Computed values

clean Ag(111) surface after uptake of 10.4 H atoms/nm², 0.86 nm² cell
functional: r²SCAN+rVV10
mean Bader charge on adsorbed H coordinated to 3 Ag at the fcc site: -0.22 e
mean bond length d_H–Ag of an fcc-site H adatom bonded to 3 Ag: 1.883 angstrom